DFT results

PBEsol on HSE06 geometries run on hafnon (hafnium(IV) silicate), B_{Si}–H_{i} complex, charge +1, spin 1/2, about C1 symmetry, nucleus: O with 1 B at 1.41 Å and 2 Hf at 2.17 to 2.28 Å, 2.44 Å from the atom with the most spin finished: isotropic part of the ¹⁷O hyperfine tensor = -6.61 MHz, ¹⁷O dipolar hyperfine coupling T (A∥ = a_iso + 2T) = -20.7 MHz, ¹⁷O quadrupole coupling constant = -3.10 MHz, spin density integrated over the atom's Voronoi cell = 0.132 electrons
DFT-HSE06 run on ordered Hf0.5Zr0.5O2 [Pc], Sc_{Hf}–Sr_{Hf} complex, polar orthorhombic phase, Hf and Zr in alternate (001) planes, charge 0, spin 1/2, about C1 symmetry, nucleus: O with 1 O at 2.08 Å, 1 Hf at 2.10 Å, 1 Zr at 2.12 Å and 1 Sr at 2.32 Å, with the most spin (remark: a lower, rearranged state exists) finished: isotropic part of the ¹⁷O hyperfine tensor = -57.3 MHz, ¹⁷O dipolar hyperfine coupling T (A∥ = a_iso + 2T) = -98.1 MHz, ¹⁷O quadrupole coupling constant = -10.1 MHz, quadrupolar asymmetry parameter η_Q = 0.36, spin density integrated over the atom's Voronoi cell = 0.608 electrons, s-orbital spin population in the atom's PAW sphere = 0.011 electrons
r2SCAN on HSE06 geometries run on baddeleyite-type hafnium(IV) oxide, C_{O}–W_{Hf} complex, charge -2, spin 1, on the O site with 4 Hf at a mean 2.20 Å, about C1 symmetry, nucleus: O with 3 Hf at 2.10 to 2.23 Å and 1 W at 2.17 Å, 2.17 Å from the atom with the most spin (remark: in a test radical the isotropic part was over 25% off the all-electron value) finished: isotropic part of the ¹⁷O hyperfine tensor = -4.37 MHz, ¹⁷O dipolar hyperfine coupling T (A∥ = a_iso + 2T) = -2.19 MHz
DD-PBE0 on HSE06 geometries run on alpha-aluminum(III) oxide [R-3c], Ag_{Al} center, charge -1, spin 1/2, about C1 symmetry, nucleus: O with 3 Al at 1.80 to 1.92 Å and 1 Ag at 2.27 Å, 2.27 Å from the atom with the most spin finished: isotropic part of the ¹⁷O hyperfine tensor = -18.4 MHz, ¹⁷O dipolar hyperfine coupling T (A∥ = a_iso + 2T) = -8.92 MHz, ¹⁷O quadrupole coupling constant = 2.36 MHz, spin density integrated over the atom's Voronoi cell = 0.046 electrons
DD-PBE0 on HSE06 geometries run on alpha-quartz GeO2 [P3121], Y on Ge's site next to interstitial H, charge +1, spin 1/2, about C1 symmetry, nucleus: O with 1 Ge at 1.70 Å and 1 Y at 2.06 Å, 3.0 Å from the atom with the most spin (remark: a lower, rearranged state exists) finished: isotropic part of the ¹⁷O hyperfine tensor = -4.37 MHz, ¹⁷O dipolar hyperfine coupling T (A∥ = a_iso + 2T) = -2.40 MHz, ¹⁷O quadrupole coupling constant = -6.02 MHz, spin density integrated over the atom's Voronoi cell = 0.012 electrons
r2SCAN on HSE06 geometries run on monoclinic ZrO2 [P21/c], N on O's site next to Y on Zr's site, charge -1, spin 1/2, on the O site with 4 Zr at a mean 2.21 Å, about C1 symmetry, nucleus: O with 3 Zr at 2.13 to 2.24 Å and 1 Y at 2.29 Å, 2.81 Å from the atom with the most spin (remark: this charge is never the stable one; in a test radical the isotropic part was over 25% off the all-electron value) finished: isotropic part of the ¹⁷O hyperfine tensor = -5.93 MHz, ¹⁷O dipolar hyperfine coupling T (A∥ = a_iso + 2T) = -4.17 MHz
DFT-HSE06 run on rutile tin(IV) oxide, F_{O}–Ga_{Sn} complex, charge +1, spin 1/2, about Cs symmetry, nucleus: O with 1 Ga at 2.18 Å and 2 Sn at 2.20 to 2.21 Å, with the most spin finished: isotropic part of the ¹⁷O hyperfine tensor = -53.3 MHz, ¹⁷O dipolar hyperfine coupling T (A∥ = a_iso + 2T) = -132 MHz, ¹⁷O quadrupole coupling constant = -13.3 MHz, quadrupolar asymmetry parameter η_Q = 0.18, spin density integrated over the atom's Voronoi cell = 0.903 electrons, s-orbital spin population in the atom's PAW sphere = 0.013 electrons
DD-PBE0 on HSE06 geometries run on wurtzite zinc monoxide [P63mc], Re_{Zn} center, charge +2, spin 3/2, about Cs symmetry, nucleus: O with 3 Zn at 2.03 to 2.07 Å and 1 Re at 2.04 Å, 2.04 Å from the atom with the most spin finished: isotropic part of the ¹⁷O hyperfine tensor = -1.75 MHz, ¹⁷O dipolar hyperfine coupling T (A∥ = a_iso + 2T) = 3.37 MHz, ¹⁷O quadrupole coupling constant = -2.25 MHz, spin density integrated over the atom's Voronoi cell = 0.127 electrons